Calculated properties

Calculations on Ta7NbAu4 (I4mm) with PET-MAD-S 1.6 (machine-learned potential) yield a shear modulus (Hill average) of 53.80 GPa, a Young's modulus (Hill average) of 145.7 GPa, a highest zone-centre vibration of the computed cell of 188.5 cm⁻¹, an energy of mixing from Nb2Au and Ta2Au in the P4/nmm structure of -1.448 meV/atom, a Poisson's ratio (Hill average) of 0.354 and a longitudinal speed of sound in a polycrystal of 3.768 km/s. With DFT (r2SCAN), we obtain for a thin film exposing the (110) face of Mg₃RhCu₂ (thickness ≈ 9 Å, In substituted for the outermost Mg) a work function of 4.47 eV. Calculations on the (111) face of WAl (Fd3̄m) (film thickness 10.8 Å) with r2SCAN+rVV10 yield a work function of 4.74 eV. Calculations on a neutral H interstitial in SrLaAg2Ge2 (P-3m1) (24-atom cell) with hybrid DFT (HSE06) yield a density of states within about 0.4 eV of the Fermi level of 0.379 states/eV per atom. Calculations on Ba2Rh (P-3m1) with DFT (PBEsol) yield an elastic constant C44 of 4.19 GPa, a Poisson's ratio (Hill average) of 0.296, a longitudinal speed of sound in a polycrystal of 1.979 km/s, a transverse speed of sound in a polycrystal of 1.065 km/s and an elastic Debye temperature of 104.1 K. Calculations on tin at the zinc position (site 1 of 3) in Ca₂Zn₄InGa₃ (C222) (substitution level 1/12) with rMS-RPBEl (remark: doubtful: it includes the strain energy of another functional's geometry) yield a substitution energy of 0.00 eV. Calculations on cadmium at the thallium position in Tl₂ZrBr₆ (R3̄) (substitution level 1/8) with hybrid DFT (HSE06) (remark: doubtful: it includes the strain energy of another functional's geometry) yield a substitution energy of 1.46 eV. With N12-SX, we obtain for a neutral Sb interstitial in KCdSbCl6 (P312) (27-atom cell) a calculated widest gap near the Fermi level of 1.753 eV, a calculated gap between filled and empty levels of 1.753 eV, a net spin moment of the cell of 1 μB and a largest spin moment on one atom of 0.513 μB.